DFT results

GGA-PBE gives Fe₁₃Sn₃ in Pm3̄m (under 2.5 GPa) a DOS within ~0.4 eV of E_F of 0.889 states/eV per atom, a spin polarization near E_F of -21.30 % and a largest single-site spin moment (m_max) of 2.533 Bohr magnetons.